Calculated properties

Crystal	Space group	Case	Method	Computed band gap [eV]	measured
In2Mg2Se5	C2	-	r²SCAN+rVV10	1.9	-
IrLaO3	Cmcm	-	DFT-HSE06	2.4	-
Cd4MgTeSe4	I-4m2	-	DFT-HSE06	1.6	-
LiBe2BC2	I4/mmm	-	DFT-HSE06	1.4	-
Hf5Sn2Se12	R-3m	-	DFT-HSE06	0.9	-
CuRbCl2	C2/m	-	DFT-HSE06	4.5	-
orthorhombic Ga2Se3	Imm2	-	DFT-HSE06	1.6	Ga2Se3 (phase not stated): band gap = 1.9 eV
LiNi2TeO6	Pc	-	DFT-r2SCAN	0.8	-
K2O2	Immm	-	DFT-HSE06	4.0	-
LiSiBO4	C2221	-	DFT-r2SCAN	7.1	-
Ge9As2Te9	Cm	-	DFT-HSE06	0.3	-
CsICl	I4/mmm	-	DFT-HSE06	3.5	-
KOH·4H2O	P1	spin-unpolarized	r²SCAN+rVV10	5.4	-
In2Ba3O5Cl2	I4/mmm	-	DD-r²SCANH with spin-orbit coupling	4.1	-
Cu2S	P4/nmm	-	r²SCAN+rVV10	0.0	Cu2S (γ): band gap = 1.26 eV (80 K, indirect, converted from CdS, transmission and reflection)
Li5GeN3	Cc	-	DFT-HSE06	4.0	-
Li2RbAs	Pmmn	-	DFT-HSE06	1.3	-
Cs2BaGe4	I4/mcm	-	r²SCAN+rVV10	0.0	-
Na3Li7S5	I4mm	-	r²SCAN+rVV10	3.9	-
IrFeSrNaO6	P21	-	r²SCAN+U	0.5	-
ZrAgCsTe3	Cmcm	-	DFT-HSE06	0.2	-
BeLiBO3	Cc	-	an optimally tuned hybrid	10.5	-
CaSrLi2H6	P4/mmm	-	evGW0	3.7	-
Sr8Ni	P-6m2	-	DFT-r2SCAN	0.0	-
BiAgOI2	P4/nmm	-	DFT-HSE06	1.3	-
ZnYNa3S4	R3m	-	r²SCAN+rVV10	2.2	-
PbMg5	R-3m	-	DFT-r2SCAN	0.0	-
GaLiCs2P2	Ibam	-	DFT-HSE06	2.0	-
InPdCsF6	F-43m	-	DFT-r2SCAN	1.7	-
AlNaSi3O8	P-4	-	DFT-r2SCAN	5.9	-
Al2MgH8	C2/m	-	DFT-HSE06	3.5	-
PbBiO2F	P21/m	-	an optimally tuned hybrid with spin-orbit coupling	3.4	-